DFT results

| formula | symmetry | system | theory | distance from the Sc atom to its nearest neighbour, C (charge +3) [Å] | displacement of the Sc atom from the lattice site (charge +3) [Å] | distance from the Sc atom to its nearest neighbour, C (charge +2) [Å] | displacement of the Sc atom from the lattice site (charge +2) [Å] | distance from the Sc atom to its nearest neighbour, C (charge +1) [Å] | displacement of the Sc atom from the lattice site (charge +1) [Å] |
|---|---|---|---|---|---|---|---|---|---|
| 4H-silicon carbide | #186 | Sc replacing C (Sc<sub>C</sub>), on the 2b site with 4 Si neighbours at a mean 1.88 Å | r2SCAN | 2.19 | 1.52 | 2.20 | 1.51 | 2.19 | 1.47 |